Compound, System, Theory, Remark, Result
amorphous HfO₂ film surface with an areal OH density of 6.7/nm², "tricarbonyl(1,3-cyclohexadiene)ruthenium adsorbed, 1.19 nm² cell, gas at 10 Pa", transition-state theory on rev-vdW-DF2//r2SCAN+rVV10, not checked against measurements; one patch of a glass that a learned potential made, "log10 of the equilibrium fractional coverage by the intact molecule, ignoring reactions (250 °C) -6.7"
"SiO₂(101) (α-cristobalite, 4.9 single SiOH/nm²)", "(dimethylamino)trimethylsilane adsorbed, 1.63 nm² cell, gas at 10 Pa", transition-state theory on ωB97M-V//r2SCAN+rVV10, not checked against measurements, "log10 of the equilibrium fractional coverage by the intact molecule, ignoring reactions (250 °C) -5.2"
"Ru (0001), bare", "(cyclopentadienyl)tris(dimethylamido)hafnium adsorbed on a full inhibitor layer of iodoethane (bound by EtI → C2H4* + I* + ½ H2; 2.5 per nm²), less one molecule per cell,, 1.57 nm² cell, gas at 10 Pa", transition-state theory on rev-vdW-DF2//r2SCAN+rVV10, not checked against measurements; with estimated vibrations, "log10 of the equilibrium fractional coverage by the intact molecule, ignoring reactions (250 °C) -1.7"
bare Mo(110), "MoO2Cl2 adsorbed on a full inhibitor layer of butylphosphonic acid (bound by BuPO3H2 → PC4H10O3* + ½ H2; 5.9 per nm²), less one molecule per cell,, 1.54 nm² cell, gas at 10 Pa", transition-state theory on rev-vdW-DF2//r2SCAN+rVV10, "not checked against measurements; the adsorbed precursor has a lower state, perhaps behind a barrier; the adsorbed precursor is ionized, so this holds only at about one per cell; the reference layer relaxed to a lower form; with estimated vibrations", "log10 of the equilibrium fractional coverage by the intact molecule, ignoring reactions (400 °C) -6.2"
"Cu (111), bare", "HfCl4 adsorbed on a full inhibitor layer of methanesulfonic acid (bound by MeSO3H → CH3SO3* + ½ H2; 5.4 per nm²), less one molecule per cell,, 1.48 nm² cell, gas at 10 Pa", transition-state theory on rev-vdW-DF2//r2SCAN+rVV10, "not checked against measurements; the inhibitors move aside, over an unknown barrier; the reference layer relaxed to a lower form; with estimated vibrations", "log10 of the equilibrium fractional coverage by the intact molecule, ignoring reactions (250 °C) 0.0"
"amorphous MoO₃ with an OH density of 4.1 nm⁻², as a model of native Mo oxide", "Hf(NO3)4 adsorbed, 1.46 nm² cell, gas at 10 Pa", transition-state theory on optB88-vdW//r2SCAN+rVV10, not checked against measurements; one patch of a glass that a learned potential made, "log10 of the equilibrium fractional coverage by the intact molecule, ignoring reactions (250 °C) -3.5"
amorphous Al₂O₃ film surface with an areal OH density of 7.2/nm², "bis(tert-butylimido)bis(dimethylamido)molybdenum adsorbed on a full inhibitor layer of ethanol (bound by EtOH + OH* → C2H5O* + H2O; 5.4 per nm²), 1.11 nm² cell, gas at 10 Pa", transition-state theory on ωB97M-V//r2SCAN+rVV10, not checked against measurements; crowded by its periodic images; one patch of a glass that a learned potential made; the slab has a lower form; with estimated vibrations, "log10 of the equilibrium fractional coverage by the intact molecule, ignoring reactions (250 °C) -7.4"
bare Co(0001), "HfCl4 adsorbed on a full inhibitor layer of ethanol (bound by EtOH → C2H5O* + ½ H2; 5.4 per nm²), 1.47 nm² cell, gas at 10 Pa", transition-state theory on rev-vdW-DF2//r2SCAN+rVV10, not checked against measurements; it binds more strongly between the inhibitors; rates may be too high at low temperature; with estimated vibrations, "log10 of the equilibrium fractional coverage by the intact molecule, ignoring reactions (250 °C) -10.4"
clean (100)-oriented TiN surface, "dicarbonyl(methylcyclopentadienyl)(nitrosyl)molybdenum adsorbed on a full inhibitor layer of acetylacetone (enol) (bound by Hacac → C5H7O2* + ½ H2; 3.4 per nm²), 1.78 nm² cell, gas at 10 Pa", transition-state theory on r2SCAN+rVV10, not checked against measurements; its electronic state is in doubt; with estimated vibrations, "log10 of the equilibrium fractional coverage by the intact molecule, ignoring reactions (250 °C) -9.6"
pristine C54-TiSi₂(001), "(ethylcyclopentadienyl)(pyrrolyl)ruthenium adsorbed, 1.57 nm² cell, gas at 10 Pa", transition-state theory on optB88-vdW//r2SCAN+rVV10, not checked against measurements; the adsorbed molecule has a nearly broken bond; the slab has a lower form, "log10 of the equilibrium fractional coverage by the intact molecule, ignoring reactions (250 °C) 0.0"
"NH₂/NH-terminated amorphous Si₃N₄ (4.3 NH₂/nm², 4.3 NH/nm²)", "HfCl4 adsorbed on a full inhibitor layer of 1,2,4-triazole (bound by triazole + NH2* → C2H2N3* + NH3; 3.4 per nm²), 1.16 nm² cell, gas at 10 Pa", transition-state theory on r2SCAN+rVV10, not checked against measurements; one patch of a glass that a learned potential made; the slab has a lower form; with estimated vibrations, "log10 of the equilibrium fractional coverage by the intact molecule, ignoring reactions (250 °C) 0.0"
amorphous WO3 with 4.1 OH per nm² (a model of tungsten's native oxide), "HfCl4 adsorbed, 1.46 nm² cell, gas at 10 Pa", transition-state theory on HSE06-D3(BJ)//r2SCAN+rVV10, not checked against measurements; one patch of a glass that a learned potential made, "log10 of the equilibrium fractional coverage by the intact molecule, ignoring reactions (250 °C) -0.8"
bare W(110), "(dimethylamino)dimethyl(3,3,3-trifluoropropyl)silane adsorbed, 1.13 nm² cell, gas at 10 Pa", transition-state theory on optB88-vdW//r2SCAN+rVV10, not checked against measurements, "log10 of the equilibrium fractional coverage by the intact molecule, ignoring reactions (250 °C) -3.7"
hydroxylated m-ZrO₂(-111) surface (4.5 bridging OH/nm²), "dichlorobis(cyclopentadienyl)hafnium adsorbed, 1.33 nm² cell, gas at 10 Pa", transition-state theory on r2SCAN+rVV10, not checked against measurements; includes a rearrangement of the surface, "log10 of the equilibrium fractional coverage by the intact molecule, ignoring reactions (250 °C) -0.2"
amorphous Ta2O5 with 4.7 OH per nm², "bis(ethylcyclopentadienyl)ruthenium adsorbed on a full inhibitor layer of bis(dimethylamino)dimethylsilane (bound by SiMe2(NMe2)2 + H* → SiC4H12N* + C2H7N; 3.1 per nm²), less one molecule per cell,, 1.27 nm² cell, gas at 10 Pa", transition-state theory on ωB97M-V//r2SCAN+rVV10, not checked against measurements; one patch of a glass that a learned potential made; the slab has a lower form; with estimated vibrations, "log10 of the equilibrium fractional coverage by the intact molecule, ignoring reactions (250 °C) -7.0"
amorphous TiO₂ film surface with an areal OH density of 4.1/nm², "tetrakis(dimethylamido)hafnium adsorbed on a full inhibitor layer of butanethiol (bound by BuSH + OH* → C4H9S* + H2O; 2.7 per nm²), less one molecule per cell,, 1.46 nm² cell, gas at 10 Pa", transition-state theory on HSE06-D3(BJ)//r2SCAN+rVV10, not checked against measurements; one patch of a glass that a learned potential made; with estimated vibrations, "log10 of the equilibrium fractional coverage by the intact molecule, ignoring reactions (250 °C) -0.5"
Ge(100)-(2×1):H with one H per dimer atom, "SnCl4 adsorbed, 1.28 nm² cell, gas at 10 Pa", transition-state theory on r2SCAN+rVV10, not checked against measurements, "log10 of the equilibrium fractional coverage by the intact molecule, ignoring reactions (250 °C) -8.6"
Cl-terminated Si₀.₅Ge₀.₅(100)-(2×1) (one Cl per dimer atom), "B2H6 adsorbed, 1.22 nm² cell, gas at 10 Pa", transition-state theory on rev-vdW-DF2//r2SCAN+rVV10, not checked against measurements; one random arrangement of the alloy, "log10 of the equilibrium fractional coverage by the intact molecule, ignoring reactions (250 °C) -8.8"
"Pt (111), bare", "HfCl4 adsorbed on a full inhibitor layer of aniline (bound by aniline → aniline*; 1.8 per nm²), less one molecule per cell,, 1.67 nm² cell, gas at 10 Pa", transition-state theory on optB88-vdW//r2SCAN+rVV10, not checked against measurements; with estimated vibrations, "log10 of the equilibrium fractional coverage by the intact molecule, ignoring reactions (250 °C) 0.0"